Rb$_3$B$_{12}$H$_{12}$Cl (R$\bar{3}$m), holes; r2SCAN + spin-orbit coupling (remark: The holes are so heavy that they may hop rather than move in bands, which the calculation assumes); Seebeck coefficient at room temperature and a carrier concentration of 1e+18 cm⁻³: 749 μV/K; Seebeck coefficient at room temperature and a carrier concentration of 1e+19 cm⁻³: 550 μV/K; Seebeck coefficient at room temperature and a carrier concentration of 1e+20 cm⁻³: 353 μV/K; Seebeck coefficient at room temperature and a carrier concentration of 1e+21 cm⁻³: 161 μV/K
InBiBa$_2$Se$_5$ (Cmc2$_1$), electron carriers; HSE06 + spin-orbit coupling; Seebeck coefficient at room temperature and a carrier concentration of 1e+18 cm⁻³: -514 μV/K; Seebeck coefficient at room temperature and a carrier concentration of 1e+19 cm⁻³: -319 μV/K; Seebeck coefficient at room temperature and a carrier concentration of 1e+20 cm⁻³: -136 μV/K; Seebeck coefficient at room temperature and a carrier concentration of 1e+21 cm⁻³: -20 μV/K
tungsten trioxide (Pbcm), electron carriers; r2SCAN + spin-orbit coupling; Seebeck coefficient at room temperature and a carrier concentration of 1e+18 cm⁻³: -518 μV/K; Seebeck coefficient at room temperature and a carrier concentration of 1e+19 cm⁻³: -322 μV/K; Seebeck coefficient at room temperature and a carrier concentration of 1e+20 cm⁻³: -145 μV/K; Seebeck coefficient at room temperature and a carrier concentration of 1e+21 cm⁻³: -22 μV/K
zinc borate phosphate (Cm), electron carriers; r2SCAN + spin-orbit coupling; Seebeck coefficient at room temperature and a carrier concentration of 1e+18 cm⁻³: -389 μV/K; Seebeck coefficient at room temperature and a carrier concentration of 1e+19 cm⁻³: -200 μV/K; Seebeck coefficient at room temperature and a carrier concentration of 1e+20 cm⁻³: -62 μV/K
InScS$_3$ (Cmc2$_1$), electron carriers; r2SCAN + spin-orbit coupling; Seebeck coefficient at room temperature and a carrier concentration of 1e+18 cm⁻³: -637 μV/K; Seebeck coefficient at room temperature and a carrier concentration of 1e+19 cm⁻³: -440 μV/K; Seebeck coefficient at room temperature and a carrier concentration of 1e+20 cm⁻³: -255 μV/K; Seebeck coefficient at room temperature and a carrier concentration of 1e+21 cm⁻³: -93 μV/K
SnSc$_2$MgO$_6$ (R3), holes; r2SCAN + spin-orbit coupling; Seebeck coefficient at room temperature and a carrier concentration of 1e+18 cm⁻³: 822 μV/K; Seebeck coefficient at room temperature and a carrier concentration of 1e+19 cm⁻³: 624 μV/K; Seebeck coefficient at room temperature and a carrier concentration of 1e+20 cm⁻³: 426 μV/K; Seebeck coefficient at room temperature and a carrier concentration of 1e+21 cm⁻³: 230 μV/K
radium fluoride (Fm$\bar{3}$m), holes; HSE06 + spin-orbit coupling; Seebeck coefficient at room temperature and a carrier concentration of 1e+18 cm⁻³: 771 μV/K; Seebeck coefficient at room temperature and a carrier concentration of 1e+19 cm⁻³: 572 μV/K; Seebeck coefficient at room temperature and a carrier concentration of 1e+20 cm⁻³: 376 μV/K; Seebeck coefficient at room temperature and a carrier concentration of 1e+21 cm⁻³: 191 μV/K
ordered In$_{0.25}$Al$_{0.75}$P (P$\bar{4}$3m), electron carriers; HSE06 + spin-orbit coupling; Seebeck coefficient at room temperature and a carrier concentration of 1e+18 cm⁻³: -497 μV/K; Seebeck coefficient at room temperature and a carrier concentration of 1e+19 cm⁻³: -301 μV/K; Seebeck coefficient at room temperature and a carrier concentration of 1e+20 cm⁻³: -124 μV/K; Seebeck coefficient at room temperature and a carrier concentration of 1e+21 cm⁻³: -36 μV/K
Ga$_2$BaSe$_2$S$_2$ (Cccm), holes; r2SCAN + spin-orbit coupling; Seebeck coefficient at room temperature and a carrier concentration of 1e+18 cm⁻³: 523 μV/K; Seebeck coefficient at room temperature and a carrier concentration of 1e+19 cm⁻³: 327 μV/K; Seebeck coefficient at room temperature and a carrier concentration of 1e+20 cm⁻³: 152 μV/K; Seebeck coefficient at room temperature and a carrier concentration of 1e+21 cm⁻³: 35 μV/K
strontium aluminate (P6$_3$), holes; HSE06 + spin-orbit coupling; Seebeck coefficient at room temperature and a carrier concentration of 1e+18 cm⁻³: 653 μV/K; Seebeck coefficient at room temperature and a carrier concentration of 1e+19 cm⁻³: 455 μV/K; Seebeck coefficient at room temperature and a carrier concentration of 1e+20 cm⁻³: 259 μV/K; Seebeck coefficient at room temperature and a carrier concentration of 1e+21 cm⁻³: 81 μV/K
HgCdTeSe (R3m), holes; r2SCAN + spin-orbit coupling (remark: The undoped crystal's own electrons and holes change the coefficient by 10 μV/K or more up to 10¹⁹ per cm³ at 300 K, up to 10¹⁹ at 600 K and up to 10²⁰ at 900 K, and the second set's often at heavier doping and lower temperature too. Those values, of which some even have their sign reversed, hang on the overlap, and on giving electrons and holes the same relaxation time. r2SCAN can close a real gap. HSE06 gives these bands a gap of 0.10 eV); Seebeck coefficient at room temperature and a carrier concentration of 1e+18 cm⁻³: 31 μV/K; Seebeck coefficient at room temperature and a carrier concentration of 1e+19 cm⁻³: 135 μV/K; Seebeck coefficient at room temperature and a carrier concentration of 1e+20 cm⁻³: 69 μV/K; Seebeck coefficient at room temperature and a carrier concentration of 1e+21 cm⁻³: 23 μV/K
GeTeSe (Immm), electrons; r2SCAN + spin-orbit coupling (remark: The undoped crystal's own electrons and holes change the coefficient by 10 μV/K or more up to 10²¹ per cm³ at 300 K, up to 10²¹ at 600 K and up to 10²¹ at 900 K, and the second set's often at heavier doping and lower temperature too. Those values, of which some even have their sign reversed, hang on the overlap, and on giving electrons and holes the same relaxation time. r2SCAN can close a real gap); Seebeck coefficient at room temperature and a carrier concentration of 1e+18 cm⁻³: 6 μV/K; Seebeck coefficient at room temperature and a carrier concentration of 1e+19 cm⁻³: 5 μV/K; Seebeck coefficient at room temperature and a carrier concentration of 1e+20 cm⁻³: 3 μV/K; Seebeck coefficient at room temperature and a carrier concentration of 1e+21 cm⁻³: -13 μV/K